crystal  symmetry  case  theory  remark  result
Ni4B3  C2/c  +1.5% biaxial strain in the (100) plane  DFT-PBE  -  mean density of states in a window of roughly ±0.4 eV centred on EF 0.446 states/eV per atom; E_strained − E_unstrained 3.675 meV/atom; mean in-plane stress (negative in compression) 4.528 GPa
CrNb2Se4  C2/m  -  DFT-PBEsol  doubtful  minimum first-shell coordination distance d_min of Nb 2.555 Å; distance from niobium to the furthest atom in its first coordination sphere 2.899 Å
ZnCuO2  P4mm  -  DFT (LDA)  -  average volume per atom 11.0 Å3/atom
Ta2NbC3  P-3m1  -  LAK  -  mean density of states in a window of roughly ±0.2 eV centred on EF 0.307 states/eV per atom
Al3PAs2  Cmc21  +3% uniaxial strain along [010]  GFN1-xTB (tight binding)  -  E_strained − E_unstrained 5.249 meV/atom; σ_uniaxial (tensile > 0) 2.625 GPa
TiSrO3  P4/mbm  using the SrHfO3 cell parameters  DFT (LDA)  -  average nearest-neighbor distance 2.177 Å; mean distance d_avg of the 6 nearest atoms from the Ti site 2.018 Å
CH  P-3m1  +1.5% shear strain between [11-20] and [1-100]  HSE06@PBE  -  calculated minimum direct band gap 4.792 eV
ordered Hf0.25Zr0.75S2  P-4m2  -  PBE0@PBE  -  calculated Eg 2.63 eV
YGdN2  P-6m2  at p = 15 GPa  PET-OMat-S (machine-learned potential)  without LO-TO splitting  maximum zone-center phonon frequency (no LO-TO splitting) 476 cm^-1
Au2InSb3  P3m1  at p = 1.5 GPa  DFT-PBE  -  mean density of states in a window of roughly ±0.2 eV centred on EF 0.525 states/eV per atom
MoSe2  -  2D sheet, uniaxial strain of +2% in the sheet plane, transverse to the shortest primitive vector  PET-OMAD-S (machine-learned potential)  -  E_strained − E_unstrained 3.935 meV/atom; 2D uniaxial stress σ (positive in tension) 2.003 N/m
V2ZrSSe5  P3m1  -  PBE+D3(BJ)  -  calculated density 5.667 g/cm3; average nearest-neighbor distance 2.525 Å; unit-cell edge length a 3.473 Å; cell parameter along the c axis 17.40 Å; mean distance d_avg of the 6 nearest atoms from the V site 2.507 Å